Computed values

Task: estimate the PBEsol result for the (110) surface of HfCu2In (Fm-3m) (8.9 Å film).
Answer: near-Fermi-level density of states (DOS, window half-width ≈ 0.2 eV) 0.465 states/eV per atom

Task: estimate the LDA result for the Ti₄Nb₄Ir(110) surface (I4/mmm) (13.6 Å film).
Answer: near-Fermi-level density of states (DOS, window half-width ≈ 0.2 eV) 1.366 states/eV per atom

Task: estimate the HSE06 result for the Ni₃CuAl₂(110) surface (P4/mmm) (4.1 Å film).
Answer: near-Fermi-level density of states (DOS, window half-width ≈ 0.2 eV) 0.378 states/eV per atom

Q: What does HSE06 give for the (110) surface of Sc2TiZn3 (P4/mmm) (4.6 Å film)?
A: The near-Fermi-level density of states (DOS, window half-width ≈ 0.2 eV) is 0.634 states/eV per atom.

Q: What does LDA give for the La₂CoAg(110) surface (P2₁/m) (10.3 Å film)?
A: The near-Fermi-level density of states (DOS, window half-width ≈ 0.2 eV) is 0.793 states/eV per atom.

Task: estimate the HSE06 result for the Pd₈CuIn₂(100) surface (C2/m) (20.0 Å film).
Answer: near-Fermi-level density of states (DOS, window half-width ≈ 0.2 eV) 0.263 states/eV per atom

Q: What does HSE06 give for a (111)-cut slab of Mg₃Ga (about 12 Å thick) (remark: doubtful)?
A: The near-Fermi-level density of states (DOS, window half-width ≈ 0.2 eV) is 0.336 states/eV per atom.

Task: estimate the HSE12+SOC result for a (001) film of Y5Ir2 (about 7 Å thick).
Answer: near-Fermi-level density of states (DOS, window half-width ≈ 0.2 eV) 0.668 states/eV per atom

Task: estimate the LDA result for the (10-10) surface of PtCu2 (P-3m1) (11.6 Å film).
Answer: near-Fermi-level density of states (DOS, window half-width ≈ 0.2 eV) 0.495 states/eV per atom

Q: What does r2SCAN give for the YTe₂(100) surface (P4/nmm) (15.3 Å film) (remark: doubtful)?
A: The near-Fermi-level density of states (DOS, window half-width ≈ 0.2 eV) is 0.278 states/eV per atom.

Task: estimate the r2SCAN+SOC result for the Ta₅W₄Ru(110) surface (P4/mmm) (9.0 Å film).
Answer: near-Fermi-level density of states (DOS, window half-width ≈ 0.2 eV) 0.759 states/eV per atom

Task: estimate the r2SCAN result for the CaYPt₄Sn₂(112̄0) surface (P6̄m2) (4.5 Å film) (remark: doubtful).
Answer: near-Fermi-level density of states (DOS, window half-width ≈ 0.2 eV) 0.552 states/eV per atom

Q: What does HSE06 give for the TaNb₂Si₂(100) surface (P4/mbm) (6.7 Å film)?
A: The near-Fermi-level density of states (DOS, window half-width ≈ 0.2 eV) is 0.676 states/eV per atom.

Q: What does r2SCAN give for the SrIrBN(100) surface (P4/nmm) (5.6 Å film)?
A: The near-Fermi-level density of states (DOS, window half-width ≈ 0.2 eV) is 0.311 states/eV per atom.

Task: estimate the PBEsol result for the (010) surface of MgIrP (P21/c) (10.3 Å film).
Answer: near-Fermi-level density of states (DOS, window half-width ≈ 0.2 eV) 0.377 states/eV per atom

Task: estimate the PBEsol result for the FeCo₂Ni₂(101̄1) surface (R3̄m) (4.2 Å film).
Answer: near-Fermi-level density of states (DOS, window half-width ≈ 0.2 eV) 1.125 states/eV per atom, spin polarisation near the Fermi level -71.81 % and largest single-site spin moment (m_max) 2.732 μB

Task: estimate the HSE06+D3(BJ) result for a 2D sheet of Hf₃SnSe₆Te₂ (Cm) (1 layer).
Answer: near-Fermi-level density of states (DOS, window half-width ≈ 0.2 eV) 0.077 states/eV per atom

Q: What does r2SCAN give for the BaAl₂Sn₂(100) surface (P4/nmm) (10.1 Å film)?
A: The near-Fermi-level density of states (DOS, window half-width ≈ 0.2 eV) is 0.347 states/eV per atom.

Task: estimate the r2SCAN result for the Hf₃ZrCN₂(112̄0) surface (R3m) (6.4 Å film).
Answer: near-Fermi-level density of states (DOS, window half-width ≈ 0.2 eV) 0.533 states/eV per atom

Q: What does TM give for MgIrGe (P4/nmm)?
A: The near-Fermi-level density of states (DOS, window half-width ≈ 0.2 eV) is 0.411 states/eV per atom.

Task: estimate the r2SCAN+SOC result for the ScAuIn(112̄0) surface (P6₃/mmc) (9.5 Å film).
Answer: near-Fermi-level density of states (DOS, window half-width ≈ 0.2 eV) 0.685 states/eV per atom

Q: What does r2SCAN give for the BaAg₂GaGe(100) surface (P4/nmm) (4.5 Å film) (remark: doubtful)?
A: The near-Fermi-level density of states (DOS, window half-width ≈ 0.2 eV) is 0.366 states/eV per atom.

Q: What does r2SCAN give for a (101̄0)-cut slab of PtAg₅ (about 13 Å thick ({11-20} on the underlying hexagonal axes), with Au for the outermost Ag)?
A: The near-Fermi-level density of states (DOS, window half-width ≈ 0.2 eV) is 0.299 states/eV per atom.

Q: What does TM give for the BaAu₂InSn(100) surface (I4̄m2) (6.9 Å film) (remark: doubtful)?
A: The near-Fermi-level density of states (DOS, window half-width ≈ 0.2 eV) is 0.637 states/eV per atom.

Q: What does r2SCAN+SOC give for Sc2AgGa2 (C2/m)?
A: The near-Fermi-level density of states (DOS, window half-width ≈ 0.2 eV) is 0.512 states/eV per atom.

Q: What does r2SCAN give for TiNbVIr (F4̄3m)?
A: The near-Fermi-level density of states (DOS, window half-width ≈ 0.2 eV) is 0.657 states/eV per atom and the mean magnitude of the group velocity on the Fermi surface is 4.211 10⁵ m/s.

Q: What does r2SCAN+D3(BJ) give for the (101) surface of Rh5Zn4Si (P4/mmm) (5.8 Å film)?
A: The near-Fermi-level density of states (DOS, window half-width ≈ 0.2 eV) is 0.740 states/eV per atom.

Task: estimate the r2SCAN+SOC result for Ti2WRu (P4/mmm).
Answer: near-Fermi-level density of states (DOS, window half-width ≈ 0.2 eV) 0.742 states/eV per atom and mean magnitude of the group velocity on the Fermi surface 4.952 10⁵ m/s

Task: estimate the LDA result for the Pt₃In(0001) surface (P6₃/mmc) (9.2 Å film).
Answer: near-Fermi-level density of states (DOS, window half-width ≈ 0.2 eV) 1.137 states/eV per atom

Q: What does r2SCAN give for the (110) surface of Ni3AsS (Pmc21) (9.5 Å film)?
A: The near-Fermi-level density of states (DOS, window half-width ≈ 0.2 eV) is 0.713 states/eV per atom.

Task: estimate the BEEF-vdW result for the La₂PtSn₂(010) surface (C2/m) (7.0 Å film).
Answer: near-Fermi-level density of states (DOS, window half-width ≈ 0.2 eV) 0.867 states/eV per atom

Q: What does r2SCAN+rVV10 give for the Sc₆Zn₅Sn(010) surface (Cmmm) (14.2 Å film)?
A: The near-Fermi-level density of states (DOS, window half-width ≈ 0.2 eV) is 0.958 states/eV per atom.